{"compound": "single Co adatom on Al(111) with Mo in a quarter of its top layer", "method": "transition-state theory on r²SCAN+rVV10 with PBEsol's prefactor", "remark": "not checked against measurements; the adatom is metastable, as it's lower once it enters or rearranges the surface; the adatom is partly embedded, or the surface buckles under it; functionals disagree on its spin; the slab's magnetism may be an artefact; the added element's arrangement is assumed; the prefactor is assumed, and may be tenfold off", "rate per path of the adatom exchange mechanism with a surface-layer atom at 25 °C [s⁻¹]": 5.3e+06, "rate per path of the adatom exchange mechanism with a surface-layer atom at 100 °C [s⁻¹]": 8.7e+07, "rate per path of the adatom exchange mechanism with a surface-layer atom at 250 °C [s⁻¹]": 2.1e+09, "rate per path of the adatom exchange mechanism with a surface-layer atom at 400 °C [s⁻¹]": 1.3e+10}